First-principles data

gaseous Ru(CH3N(CH3)NH)F4 was studied in ωB97M-V//ωB97X-D3(BJ) (remark: the quartet is spin-contaminated, so the true gap may be twice this; spin-contaminated; a ground state's spin is unsure), where its energy of the quartet relative to the doublet equals 10.4 kJ/mol.
gaseous Ru(NH2)F4 was studied in PBE0-D3(BJ)//ωB97X-D3(BJ), where its energy of the quartet relative to the doublet equals 16.1 kJ/mol.